{"formula": "I2 Se2 Zr1", "case": "two-dimensional (2D) nanosheet", "xc": "SCAN+rVV10", "IP [eV]": 6.10}
{"formula": "δ-LiAlO2", "case": "(110) facet, 5.5 Å thin film", "xc": "DFT (LDA)", "IP [eV]": 6.25}
{"formula": "Ag1 Ga1 Te2", "sg": "P2_1/c", "case": "(010) facet, 12.2 Å thin film", "xc": "HISS", "IP [eV]": 5.95}
{"formula": "In1 Na1 Se2", "sg": "R-3m", "case": "(11-20) facet, 9.9 Å thin film", "xc": "DFT-PBEsol", "IP [eV]": 4.95}